Computed values

Compound; Space group; Case; Theory; Remark; Result
cubic potassium hexabromostannate; Fm3̄m; (110) surface, outermost layer a half-occupied layer of Br, subsurface K₂SnBr₂, from the bulk band edges; HSE06 hybrid DFT; -; electron affinity χ 5.29 eV
ScNH₃Br₃; P1̄; (010) surface, outermost layer Br, subsurface Br; r²SCAN+rVV10; -; calculated forbidden gap width at the crystal surface 3.35 eV
Ruddlesden-Popper SrLa2Al2O7; I4/mmm; La on Sr's site, in the growth that favours it most; r²SCAN with HSE06 band edges; further charges may be stable; formation energy for EF in the middle of the band gap -1.81 eV
Sr2SiO3Cl2; I4/m; (110) surface, ending in half a plane of Cl over 2 O, from the bulk band edges; HSE06 hybrid DFT; -; IP 8.28 eV
marcasite-type RuTe2; Pnnm; Ru vacancy, in the growth that favours it most; r²SCAN with HSE06 band edges; further charges may be stable; formation energy for EF in the middle of the band gap 0.77 eV
Ca5Ir3O12; P-62m; dilute Y solute; r2SCAN meta-GGA; it replaces Ca; "heat of solution ΔH_sol at the solubility limit 0.08 eV; change in volume on solute incorporation -1.1 Å³ per solute atom"
Fe₂Ba₃O₅Te; P4/mmm; (001) surface, outermost layer a half-occupied layer of Te, subsurface Ba, from the bulk band edges; HSE06 hybrid DFT; -; IP 5.94 eV
AlInCu₂S₄; I4̄2m; Mg_In, in the growth regime where the defect forms most readily; r²SCAN with HSE06 band edges; -; "E_f(q = 0, EF = E_VBM) 0.81 eV; E_f(q = -1, EF = E_VBM) 0.95 eV"
antifluorite beryllium carbide; -; (110) surface, outermost layer Be₂C, subsurface Be₂C, from the bulk band edges; r2SCAN meta-GGA; -; IP 4.71 eV
dehydroxylated pyrophyllite (Al₂Si₄O₁₁); -; Si_Al; r²SCAN+rVV10 with HSE06 band edges; -; "no. of unpaired e⁻ (charge +1) 0.00; no. of unpaired e⁻ (charge 0) 1; no. of unpaired e⁻ (charge -1) 0.00"
Pd₃Rb₂Se₄; Fddd; Rbᵢ; HSE06 hybrid DFT; further charges may be stable; "(+1/0) level relative to the valence band maximum 1.52 eV; (+1/0) level's depth below the conduction band minimum 0.11 eV"
Ni3Sn-type lanthanum trialuminide; -; (101̄1) surface, outermost layer 2 Al, subsurface La; r2SCAN meta-GGA; -; specific surface energy 1.23 J/m2